Calculated properties

| Crystal | Case | Functional | Remark | ¹⁷O quadrupolar coupling constant C_Q [MHz] |
|---|---|---|---|---|
| amorphous InGaZnO₄ with a low mass density of 5.53 g cm⁻³ | O atom (bonded to 2 In and 1 Ga; 3.93 Å from the defect) at interstitial H (charge -1; as H on metal; nearest metals Ga at 1.6 Å, Zn at 2.0 Å, Ga at 2.6 Å, Zn at 3.1 Å and In at 3.2 Å) | HSE06 on r2SCAN geometries | such values missed their lab check; a learned potential made the glass; usually not the lowest form at this charge | 5.13 |